Computed values

According to mBJ, ScGa2AlN4 [P-42m] (at 16 GPa) has a calculated lowest direct band-gap energy E_dir of 4.660 eV.